* Sc5Ni2Sb (space group I4/mcm, #140): DFT-r2SCAN net magnetic moment 0.05 μB/atom